## monoclinic HfO2(010) sandwiched between W(110) electrodes with 5.6 additional O atoms/nm², Al on W's site (in the electrode's outer plane; nearest its centre are Al at 0.0 Å, O at 1.9 Å and W at 2.7 Å) in a stack
PBEsol on r²SCAN geometries results
remark: atoms' shifts narrowly missed their lab check; one small model of the interface
initial-state O 1s BE with the defect minus that without it, for one atom 1.9 Å from the defect center: -0.09 eV
defect-induced initial-state W 4f binding-energy shift for one atom 2.7 Å from the defect center (lower-valued of 2 site types at that distance): -0.21 eV
defect-induced initial-state W 4f binding-energy shift for one atom 2.7 Å from the defect center (higher-valued of 2 site types at that distance): -0.02 eV
defect-induced initial-state W 4f binding-energy shift for one atom 2.8 Å from the defect center (lower-valued of 2 site types at that distance): -0.20 eV
mean defect-induced chemical shift of the tungsten 4f binding energy (initial state, 2 atoms, higher-valued of 2 environments at 2.8 Å from the defect centre): -0.01 eV
initial-state W 4f BE with the defect minus that without it, for one atom 2.9 Å from the defect center: -0.09 eV

## two-atom system of uncharged Ca and Pd in free space, lowest electronic state found, unrestricted calculation
scalar-relativistic Hartree-Fock results
remark: unlike r2SCAN's
number of excess majority-spin electrons at a distance of 0.4 Å: 2
number of excess majority-spin electrons at a distance of 0.45 Å: 2